1. rock-salt LaN (space group Fm-3m): WC (remark: doubtful: it includes the strain energy of another functional's geometry) energy relative to the wurtzite structure -27.98 meV/atom
2. NiAs-type MgSe: RPA@r2SCAN energy relative to the wurtzite structure 5.33 meV/atom
3. NaCl-type GaN: LDA (remark: doubtful: it includes the strain energy of another functional's geometry) energy relative to the wurtzite structure 442.7 meV/atom
4. zinc-blende BeTe: HSE (remark: doubtful: it includes the strain energy of another functional's geometry) energy relative to the wurtzite structure -6.18 meV/atom